| Compound | Space group | System | Functional | Remark | Result |
|---|---|---|---|---|---|
| reaction of [Sb(OH)<sub>4</sub>]⁻ with H<sub>4</sub>SiO<sub>4</sub> in water to give [Sb(H<sub>2</sub>SiO<sub>4</sub>)(OH)<sub>2</sub>(H<sub>2</sub>O)]⁻ and H<sub>2</sub>O | - | ligand, in any protonation state: silicate | ωB97M-V/SMD//B3LYP-D4 with no outer waters | not checked against measurements, and ωB97M-V/SMD's mean absolute error on binding constants is 8.1 log units | log_10 K (25 °C) 2.9; standard molar Gibbs energy of reaction at 25 °C -16.4 kJ/mol |
| Al<sub>3</sub>Pt<sub>2</sub> | P-3m1 | (11-20) surface orientation, in-plane transport direction orthogonal to [0001], no grain boundaries, purely diffuse surface scattering | r2SCAN + a Boltzmann size-effect model | not checked against measurements; its bulk resistivity comes from a calculation that missed its lab check | film resistivity ρ at t = 5 nm, T = 295 K 17.0 μΩ·cm; film resistivity ρ at t = 10 nm, T = 295 K 11.6 μΩ·cm; film resistivity ρ at t = 20 nm, T = 295 K 8.49 μΩ·cm |